First-principles data

crystal, space group, case, theory, remark, result
(11-20) rhombohedral TaBaF6 surface, "R-3, rhombohedral", slab: large, the study of adsorption in HSE06+D4 (starting from r2SCAN's structures), -, ΔE_H* (HSE06+D4) -0.35 eV
orthorhombic GaAsSe, "Pbam, orthorhombic", -, r2SCAN, -, D_calc 4.80 g/cm3; ΔE vs. competing phases -5 meV/atom; atomisation energy per atom 3.24 eV per atom
trigonal Ga6CuIr3, "P3m1, trigonal", -, r2SCAN, -, cell volume per atom 16 A^3/atom
monoclinic YKGeS3, "P21/m, monoclinic", -, r2SCAN+rVV10, -, G 21 GPa; modulus of elasticity 52 GPa
cubic Zn4Mg4P12ON24, "P-43m, cubic", -, r2SCAN+rVV10, -, self-trapping energy of the hole polaron 1.08 eV; self-trapped hole level depth 2.23 eV
MgCd3S4, Pmn21, -, r2SCAN+rVV10, -, cell volume per atom 24 A^3/atom
Ag2Mg3Te4, P-43m, -, r2SCAN+rVV10, -, formation energy per atom -0.7 eV per atom
(112) tetragonal Al2TiGe surface, "I4/mmm, tetragonal", -, r2SCAN, -, E_surf 0.9 J m⁻²
Ag3Al5S9, Cc, (001) surface, r2SCAN+rVV10, -, E_surf 0.7 J m⁻²
RhSiTe, P21/c, -, r2SCAN+rVV10, -, formation energy per atom -0.6 eV per atom
orthorhombic AuTi2N, "Cmcm, orthorhombic", -, revTPSS, -, net magnetic moment μ 0.0 Bohr magnetons per atom
TaGa, Cmcm, -, r2SCAN, -, G 79 GPa; modulus of elasticity 207 GPa
MnCo, Cmmm, -, r2SCAN, -, D_calc 7.73 g/cm3; ΔE vs. competing phases 50 meV/atom; atomisation energy per atom 4.12 eV per atom; D(E_F) 0.44 per eV per atom
orthorhombic Co3O5C, "Amm2, orthorhombic", -, r2SCAN+rVV10, -, cell volume per atom 12 A^3/atom
(10-17) rhombohedral Ti8PdAs4Te8 surface, "R-3m, rhombohedral", slab: large, r2SCAN, -, meta-GGA (r2SCAN) adsorption energy for *F -1.35 eV
triclinic (C16H17ONSe)(C16H17O2N), "P1, triclinic", (110)-oriented surface, r2SCAN+D4, -, E_surf 0.1 J m⁻²
triclinic MoWCu2O8, "P-1, triclinic", -, r2SCAN, -, formation energy per atom -1.7 eV per atom
trigonal BiLa3S2, "P-3m1, trigonal", -, r2SCAN+rVV10, -, formation energy per atom -2.0 eV per atom
NaW4Si8N16, P-6m2, -, r2SCAN, -, net magnetic moment μ 0.0 Bohr magnetons per atom
rhombohedral Ga4La3ClF, "R3m, rhombohedral", -, r2SCAN+rVV10, -, net magnetic moment μ 0.0 Bohr magnetons per atom
(001) tetragonal TiBa2O4 surface, "I4/mmm, tetragonal", -, r2SCAN, -, ionization potential 3.4 eV
orthorhombic GaLa3Te6, "Cmc21, orthorhombic", -, r2SCAN, -, D_calc 5.69 g/cm3; atomisation energy per atom 4.31 eV per atom
orthorhombic BePd5Mg4, "Cmmm, orthorhombic", -, r2SCAN, -, calculated bandgap energy 0.0 eV
rhombohedral In2Ca5Te6, "R-3m, rhombohedral", -, r2SCAN, -, calculated bandgap energy 0.6 eV
tetragonal AlTaLi2, "P4mm, tetragonal", -, r2SCAN, -, formation energy per atom 0.0 eV per atom
trigonal AlSiCN, "P3m1, trigonal", -, r2SCAN+rVV10, -, formation energy per atom -1.0 eV per atom
orthorhombic LaAs3O9, "C2221, orthorhombic", -, r2SCAN, -, calculated bandgap energy 4.0 eV
(001) monoclinic Mg6Ca15Sb4As2S12 surface, "C2/m, monoclinic", -, r2SCAN+rVV10, -, E_surf 0.7 J m⁻²
cubic Al7Ni16Dy6, "Fm-3m, cubic", -, r2SCAN, -, ΔE vs. competing phases 11 meV/atom
(041) orthorhombic NiSc2Ge6 surface, "Cmmm, orthorhombic", no spin, r2SCAN, -, WF 4.2 eV
orthorhombic InPt4, "Cmmm, orthorhombic", -, r2SCAN, -, D_calc 18.59 g/cm3; ΔE vs. competing phases -2 meV/atom; atomisation energy per atom 5.37 eV per atom; D(E_F) 0.75 per eV per atom
LiCu2Cd2In3Se8, Pmm2, neutral Cd vacancy, r2SCAN+rVV10, unsure, vacancy-induced change in total magnetic moment 0.00 μB